{"formula": "hexagonal GeSb4Te7", "case": "-1.2% (0001) biaxial strain", "xc": "rev-vdW-DF2", "calculated band gap [eV]": 0.15, "experimental value": "GeSb4Te7 (amorphous): optical gap = 0.5 eV (film, optical transmission)"}
{"formula": "ordered In0.375Ga0.625N", "sg": "P3m1", "xc": "RPBE", "calculated band gap [eV]": 0.27}
{"formula": "CaMg2Sb2 (calcium magnesium antimonide)", "sg": "P-3m1", "xc": "PW91", "calculated band gap [eV]": 0.93}
{"formula": "TaW3S2Se6", "sg": "Pm", "case": "-0.75% uniaxial strain along [001]", "xc": "DFT-LDA", "calculated band gap [eV]": 0.00}
{"formula": "CuZnO2 (copper zinc oxide)", "sg": "P3m1", "case": "+3.38% [1-100]/[0001] shear strain", "xc": "DFT (PBEsol)", "calculated band gap [eV]": 0.00}
{"formula": "MoSeTe", "sg": "P-6m2", "case": "-1% (0001) biaxial strain", "xc": "LDA (VWN)", "calculated band gap [eV]": 0.43}
{"formula": "ordered GeSe0.75Te0.25", "sg": "Pm", "case": "-1% (001) biaxial strain", "xc": "DFT-LDA", "calculated band gap [eV]": 0.41}
{"formula": "Sc2TaBiO8 (scandium tantalum bismuth oxide)", "sg": "I-4", "case": "at the lattice parameters of Sc2TaNbO8", "xc": "PBE0", "calculated band gap [eV]": 3.91}